Calculated properties

With HSE06, we obtain for substitutional Sc on the Ga site next to a F interstitial in gallium nitride (charge 0, spin 1/2, about Cs symmetry, nucleus: Ga with 4 N at 1.95 to 1.96 Å, 2.7 Å from the atom with the most spin) (remark: this charge is never the stable one; the isotropic part lacks core polarization) a ⁶⁹Ga principal hyperfine coupling constant (smallest in magnitude) of -23.5 MHz, an intermediate-magnitude principal value of the ⁶⁹Ga hyperfine tensor of -25.1 MHz and a largest-magnitude principal value of the ⁶⁹Ga hyperfine tensor of -26.1 MHz. With HSE06, we obtain for substitutional Be on the Ga site next to substitutional Ti on the Ga site in β-gallium(III) oxide in C2/m (charge +1, spin 1/2, on the Ga site with 4 O at a mean 1.84 Å and the Ga site with 6 O at a mean 2.00 Å, about Cs symmetry, nucleus: Ga with 4 O at 1.82 to 1.86 Å, 3.24 Å from the atom with the most spin) (remark: the isotropic part lacks core polarization) a ⁶⁹Ga principal hyperfine coupling constant (smallest in magnitude) of -1.18 MHz, an intermediate-magnitude principal value of the ⁶⁹Ga hyperfine tensor of -2.50 MHz and a largest-magnitude principal value of the ⁶⁹Ga hyperfine tensor of -2.75 MHz.